Within GFN1-xTB (tight binding), the point defect Bi_Nb (6-fold site) in ordered NbWS3.5Te0.5 [Cm] (1/8 substitution) (remark: doubtful: the cells may differ in a second way, such as a distortion that only some of them made, so their differences needn't come from the stated change) is found to have a density of states within about 0.4 eV of the Fermi level of 0.567 states/eV per atom.
Within TM, Hf2Ta3Nb2C7 [I4mm] is found to have a density of states within about 0.4 eV of the Fermi level of 0.299 states/eV per atom.
Within HISS, Zr substituting for La in LaYSbBi [R3m] (25% Zr) is found to have a density of states within about 0.4 eV of the Fermi level of 0.202 states/eV per atom.
A neutral Ne interstitial in Ba3Ca [P4/mmm] (32-atom cell) was studied in DFT (r2SCAN), where its density of states within about 0.4 eV of the Fermi level equals 1.426 states/eV per atom.
Within DFT (PBEsol), the neutral point defect In_i in Mg-In-Ga compound Mg6In8Ga [R-3] (simulation box of 30 atoms) is found to have a density of states within about 0.4 eV of the Fermi level of 0.405 states/eV per atom.
Within DFT (r2SCAN), a neutral P vacancy in In4PAs3 [R-3m] (32-atom cell) is found to have a density of states within about 0.4 eV of the Fermi level of 0.375 states/eV per atom.
HfTiNbTe6 (hafnium titanium niobium telluride) [Cm] was studied in HSE06+D3(BJ), where its density of states within about 0.4 eV of the Fermi level equals 0.398 states/eV per atom and its energy of mixing from Hf2NbTe6 and Ti2NbTe6 in the C2/m structure equals 5.400 meV/atom.
the Ni-Cu-Al compound Ni2Cu3Al5 [Cm] was studied in DFT (PBEsol), where its density of states within about 0.4 eV of the Fermi level equals 0.293 states/eV per atom.
The point defect Ti_Sc in Sc-Co-Al compound Sc2CoAl8 [P4/mmm] (1/8 substitution) was studied in DFT (r2SCAN), where its density of states within about 0.4 eV of the Fermi level equals 0.313 states/eV per atom.
The point defect In_Ag in Mo-Co-Ag compound Mo6CoAg [Pm-3] (1/4 substitution) was studied in DFT (r2SCAN), where its density of states within about 0.4 eV of the Fermi level equals 0.810 states/eV per atom, its spin polarisation near the Fermi level equals -13.31 % and its largest spin moment on one atom equals 1.846 μB.
Within HSE03, the point defect Pd_Sn in Ir-Sn compound IrSn2 [Fm-3m] (1/16 substitution) is found to have a density of states within about 0.4 eV of the Fermi level of 0.415 states/eV per atom.
Within MVS, the neutral point defect Ag_Ti in Ti-Ru-Ag-Al compound TiRuAgAl [I-4m2] (simulation box of 36 atoms) is found to have a density of states within about 0.4 eV of the Fermi level of 0.477 states/eV per atom.